P4/mmm MnAl(201) on F-43m ZnS(110) by r2SCAN+rVV10 with HSE06 band edges (remark: this method failed a lab check: a barrier's change between two metals on one substrate) => electron barrier 1.05 eV, hole barrier 2.35 eV
amorphous LaYO3–4H-SiC interface by DFT (r2SCAN) (remark: a learned potential made the glass) => insulator density 5.47 g/cm³, insulator's optical permittivity 3.93
Mg–SiGe(110) interface by r2SCAN with HSE06 band edges => electron barrier 0.628 eV, hole barrier 0.406 eV
hexagonal Ti(0001) on cubic Li2S(111) by r2SCAN+rVV10 with HSE06 band edges (remark: this method failed a lab check: a barrier's change between two metals on one substrate) => electron barrier 0.834 eV, hole barrier 3.49 eV
rhombohedral Sb2Te3(0001)/orthorhombic ZnSiN2(010) junction by r2SCAN+rVV10 with HSE06 band edges => valence offset (film less substrate) 1.73 eV, conduction offset (film less substrate) -2.94 eV
orthorhombic AlTaO4(010)/tetragonal SnO2(110) by r2SCAN+rVV10 => work of separation 1.01 J/m², shortest distance across 1.95 Å, interface dipole 0.816 eV
R-3c Al2O3(0001) on Fm-3m PbTe(111) by r2SCAN+rVV10 with HSE06 band edges => valence offset (film less substrate) -2.31 eV, conduction offset (film less substrate) 5.50 eV
perovskite LaLuO3(001)/tetragonal CuAlSe2(101) junction by r2SCAN+rVV10 with HSE06 band edges => valence offset (film less substrate) -2.13 eV, conduction offset (film less substrate) 2.12 eV
I41/a SrWO4(001) on P-43m Cu3TaS4(100) by r2SCAN+rVV10 => shortest distance across 2.00 Å
tetragonal BiOF(001)/orthorhombic Bi2SiO5(100) by r2SCAN+rVV10 => shortest distance across 2.28 Å, interface dipole -0.734 eV
cubic ZrO2(111)/hexagonal MoS2(0001) junction by r2SCAN+rVV10 with HSE06 band edges => valence offset (film less substrate) -2.04 eV, conduction offset (film less substrate) 1.51 eV
hexagonal Ti2Ta2V6GaAl3C6 (P-6m2) by DFT (r2SCAN) => energy of formation -0.66 eV per atom
orthorhombic SnS(100)/rhombohedral RbLuS2(10-14) junction by r2SCAN+rVV10 with HSE06 band edges => valence offset (film less substrate) 1.06 eV, conduction offset (film less substrate) -0.946 eV
cubic In3ClF2 (P2_13) by DFT (r2SCAN) => net moment 0.00 μB per atom
monoclinic Zn3Mo2O9(001)/cubic GaAs(111)B junction by r2SCAN+rVV10 with HSE06 band edges => valence offset (film less substrate) -2.69 eV, conduction offset (film less substrate) 0.408 eV
orthorhombic BaMgF4(010)/hexagonal InGaO3(11-20) junction by r2SCAN+rVV10 with HSE06 band edges => valence offset (film less substrate) -2.95 eV, conduction offset (film less substrate) 3.21 eV
orthorhombic Sr2Ta2O7(010)/rhombohedral RbYS2(10-14) junction by r2SCAN+rVV10 with HSE06 band edges => valence offset (film less substrate) -2.72 eV, conduction offset (film less substrate) -1.59 eV
hexagonal LaGa2(10-11)/cubic NaF(100) by r2SCAN+rVV10 => shortest distance across 2.56 Å, interface dipole 1.91 eV
amorphous SiO2/HfO2 stack with an oxide layer whose cations are 75% aluminum and 25% strontium by DFT (r2SCAN) (remark: a learned potential made the glass) => threshold shift -0.218 V, added thickness 2.09 Å, energy per cation from its crystalline oxide -0.109 eV
1L-TiS3/Ta2Se by r2SCAN+rVV10 with HSE06 band edges (remark: this method failed a lab check: a barrier's change between two contacts, against spectra) => electron barrier 0.235 eV, hole barrier 0.880 eV
hexagonal intermetallic Hf5ZrTi3 (P6_3/mcm) by DFT (r2SCAN) => bulk modulus 98 GPa
amorphous SiO2/HfO2 stack with an oxide layer whose cations are 75% tungsten and 25% aluminum by DFT (r2SCAN) (remark: a learned potential made the glass) => threshold shift -0.057 V, added thickness 3.80 Å, energy per cation from its crystalline oxide 0.223 eV
Cmc21 Si2N2O(010) on P63/mmc LiNbO2(0001) by r2SCAN+rVV10 => work of separation 1.09 J/m², shortest distance across 1.96 Å, interface dipole 2.44 eV
orthorhombic ZnMnO2 (zinc manganese oxide) (Pna2_1) by DFT (r2SCAN) => bulk modulus 135 GPa
cubic LiI(100)/rhombohedral KDyS2(0001), lattice match 3 by r2SCAN+rVV10 => work of separation 0.159 J/m², shortest distance across 3.53 Å, interface dipole 0.233 eV
1L-ZrS3/NiTe2 by r2SCAN+rVV10 => unrelaxed work of separation 0.294 J/m², spacing 3.46 Å, work function of the contact 4.65 eV, change of vacuum level on adding the sheet 0.190 eV
two-layer SnSe2 by r2SCAN+rVV10 (remark: this method failed a lab check: work of separation) => work of separation 0.262 J/m²
orthorhombic YSi(010)/orthorhombic TiSi(001) by r2SCAN+rVV10 => work of separation 1.82 J/m², shortest distance across 2.67 Å, contact potential -1.47 eV
GaP0.3125As0.6875/Cd0.5625Zn0.4375S heterojunction (substrate: Ge(110)) by HSE06+SOC (remark: this method failed a lab check: barrier for electrons) => electron barrier from the first layer into the second -0.413 eV
Zr3BeB5 (P-62m) by DFT (r2SCAN) => volume 10.7 Å³ per atom
Rh on Ge(001) by r2SCAN with HSE06 band edges => electron barrier 0.656 eV, hole barrier -0.00333 eV [observed: Rh on Ge: Schottky barrier for electrons 0.4 eV (300 K, n-type)]
cubic CaSe(100)/orthorhombic Ag2GeS3(110) junction by r2SCAN+rVV10 with HSE06 band edges => valence offset (film less substrate) -0.366 eV, conduction offset (film less substrate) 0.860 eV